Simulation summary

Q: What does r2SCAN-D4/SMD//B3LYP-D4 give for the aqueous cleavage of the Si-O bond of Si-OH at a bridgehead of the cage Si(OSiH2O)3SiH (a cluster model of SiO2) by H3PO4 (associative attack at 1 molar etchant, with 3 more water molecules included explicitly) (remark: this method missed its lab check)?
A: The Gibbs free energy barrier at 25 °C (largest rise from the reactants or any preceding minimum) is 62.6 kJ mol⁻¹ and the log₁₀(k_TST/s⁻¹) per bond (25 °C, [etchant] = 1 M) is 1.8.

Q: What does PBE0-D3(BJ)/SMD//B3LYP-D4 give for the aqueous-phase reaction in which the HO2⁻ anion oxidizes the Si-H bond of a Si(SiH3)F2-H cluster used to model silicon (3 more waters included explicitly, 1 mol dm⁻³ etchant, oxidation proceeds stepwise) (remark: this method missed its lab check)?
A: The Gibbs free energy barrier at 25 °C (largest rise from the reactants or any preceding minimum) is 66.7 kJ mol⁻¹ and the log₁₀(k_TST/s⁻¹) per bond (25 °C, [etchant] = 1 M) is 1.1.

Q: What does r2SCAN-D4/SMD//B3LYP-D4 give for the aqueous oxidation of the Si-Si bond of SiH(SiH3)2-SiH3 (a cluster model of silicon) by H2O2 (2 further explicit waters, etchant at 1 mol/L, multistep oxidation) (remark: this method missed its lab check)?
A: The Gibbs free energy barrier at 25 °C (largest rise from the reactants or any preceding minimum) is 120.5 kJ mol⁻¹ and the log₁₀(k_TST/s⁻¹) per bond (25 °C, [etchant] = 1 M) is -8.3.

Q: What does LC-ωPBE-D3(BJ)/SMD//B3LYP-D4 give for the aqueous Si(OH)2F-OSiH3 + F⁻ reaction (Si–O cleavage, SiO2 cluster model) (associative attack at 1 molar etchant, with 4 more water molecules included explicitly) (remark: this method missed its lab check)?
A: The Gibbs free energy barrier at 25 °C (largest rise from the reactants or any preceding minimum) is 68.9 kJ mol⁻¹ and the log₁₀(k_TST/s⁻¹) per bond (25 °C, [etchant] = 1 M) is 0.7.

Q: What does ωB97M-V/C-PCM//B3LYP-D4 give for the aqueous-phase reaction in which the ClO⁻ anion oxidizes the Si-H bond of a Si(SiH3)2(OH)-H cluster used to model silicon (3 more waters included explicitly, 1 mol dm⁻³ etchant, oxidation proceeds stepwise) (remark: this method missed its lab check; only the oxidant's O transfer was searched, and its Cl transfer may be much faster)?
A: The Gibbs free energy barrier at 25 °C (largest rise from the reactants or any preceding minimum) is 65.9 kJ mol⁻¹ and the log₁₀(k_TST/s⁻¹) per bond (25 °C, [etchant] = 1 M) is 1.2.

Q: What does LC-ωPBE-D3(BJ)/SMD//B3LYP-D4 give for SiH(SiH3)(OH)-SiH3 + H2O2 + F⁻ in water, oxidation at the Si-Si bond (cluster model of silicon) (nonconcerted oxidation, 3 additional explicit H₂O, 1 M preformed etchant complex) (remark: this method missed its lab check)?
A: The Gibbs free energy barrier at 25 °C (largest rise from the reactants or any preceding minimum) is 94.3 kJ mol⁻¹ and the log10 of the per-bond transition state theory rate in s⁻¹ at 25 °C with 1 M preformed etchant complex is -3.7.

Task: estimate the DLPNO-CCSD(T)/CBS//B3LYP-D4 plus ωB97M-V/SMD solvation result for Si-O bond breaking by HF(aq) in SiO2 modeled as a SiF3-OSiH3 cluster (associative attack at 1 molar etchant, with 4 more water molecules included explicitly) (remark: this method missed its lab check).
Answer: Gibbs free energy barrier at 25 °C (largest rise from the reactants or any preceding minimum) 30.0 kJ mol⁻¹ and log₁₀(k_TST/s⁻¹) per bond (25 °C, [etchant] = 1 M) 7.5

Q: What does PBE0-D3(BJ)/SMD//B3LYP-D4 give for the Si-N cleavage reaction in the SiN_x wet etch by aqueous H3PO4 (model cluster Si(NHSiH3)(NH2)2-NH2) (associative attack at 1 molar etchant, with 3 more water molecules included explicitly) (remark: this method missed its lab check; ωB97M-V's Si-N barriers are far below those from measured etch rates)?
A: The Gibbs energy of activation at 25 °C taken as the largest increase from the reactants or any preceding minimum on or off the reaction path is 41.0 kJ mol⁻¹.